First-principles data

Within r2SCAN+rVV10, a monolayer of NbOCl2 isostructural with NbOI2 (uniform polarization reversal at fixed lattice) (remark: not checked against measurements) is found to have a switching barrier of 20.62 meV per 8-atom cell.